Formula; Space group; Theory; Hole mass (harmonic mean over directions) [m_e]
CdSr4S5; I4/mmm; TASK; 0.761